First-principles data

Rh on Rh(100), at 670 K and 0.5 ML/s by PBE barriers and bonds in kinetic Monte Carlo -> log₁₀ of the island number density in cm⁻² 12.32, seed-layer fraction not covered at 1 monolayers 7.09 %
Cu on Pd(100), at 370 K and 0.001 ML/s by PBE barriers and bonds in kinetic Monte Carlo -> log₁₀ of the island number density in cm⁻² 12.14, seed-layer fraction not covered at 1 monolayers 0.593 %
Pd(100) homoepitaxy at 390 K and a deposition rate of 0.001 ML/s by PBE barriers and bonds in kinetic Monte Carlo -> log₁₀ of the island number density in cm⁻² 12.09, seed-layer fraction not covered at 1 monolayers 9.69 %
Pd film deposited at 0.5 ML/s on the Rh(100) substrate held at 410 K by PBE barriers and bonds in kinetic Monte Carlo -> log₁₀ of the island number density in cm⁻² 12.83, seed-layer fraction not covered at 1 monolayers 18.7 %
Au/Pd(100) grown at +2% strain, 280 K and 0.001 ML s⁻¹ by PBE barriers and bonds in kinetic Monte Carlo -> log₁₀ of the island number density in cm⁻² 12.78, seed-layer fraction not covered at 1 monolayers 2.43 %